DFT results

| compound | symmetry | case | method | remark | result |
|---|---|---|---|---|---|
| Mg2S3Zr | No. 164 | - | r2SCAN+rVV10 | - | theoretical band gap Eg 0.00 eV |
| Sn4As | R-3m | (01-18) surface | r2SCAN meta-GGA | perhaps lowered by a distortion | γ_surf 0.41 J/m^2 |
| CaMgO6Te2 | No. 62 | - | r2SCAN meta-GGA | - | volume per atom 14.3 Å^3/atom |
| NaPtSSe | No. 12 | - | r2SCAN+rVV10 | - | theoretical density 7.04 g/cm³; energy relative to competing phases 75 meV/atom; cohesive energy 3.98 eV atom⁻¹; DOS at EF 0.01 per eV per atom |
| CaCoO3 | No. 62 | - | r2SCAN meta-GGA | - | ΔHf -1.96 eV atom⁻¹ |
| Cu4SiZn3 | No. 166 | start: r²SCAN | G0W0@r2SCAN | - | hot-electron lifetime at 2 eV (G0W0) 20.6 fs; single-shot GW inelastic MFP of excited electrons at 2 eV 20.3 nm; G0W0 hole lifetime at 2 eV 18.3 fs; G0W0 hole inelastic mean free path at 2 eV 13.3 nm; single-shot GW inelastic MFP of excited electrons at 5 eV 4.0 nm |
| F12S2Si | No. 148 | (10-17) surface plane | r2SCAN+rVV10 | - | γ_surf 0.18 J/m^2 |
| Ag3Ge3P6SiSn | No. 42 | (1 3 1) surface plane | r2SCAN+rVV10 | may be polar | γ_surf 1.04 J/m^2 |